NaCuIn2Te4 [I-4, tetragonal] | r2SCAN+rVV10 | electron band mass: 0.12 m0
La3LuZr4O14 [R-3m, rhombohedral] | r²SCAN | electron band mass: 0.85 m0
LaSF [P6_3/mmc, hexagonal] | r²SCAN | electron band mass: 0.52 m0
Cd3In2F8 [C2/m, monoclinic] | r2SCAN+rVV10 | electron band mass: 0.61 m0
C12H12N2O2S2 [P2_1/c, monoclinic] | r2SCAN+rVV10 | electron band mass: 13.00 m0
NiZr2S4 [Cm, monoclinic] | r²SCAN | electron band mass: 0.85 m0
Rb2NaBr3 [C2/c] | r2SCAN+rVV10 | electron band mass: 0.38 m0
C8H20I4N2Pb [P2_1/c, monoclinic] | r2SCAN+rVV10 | electron band mass: 0.37 m0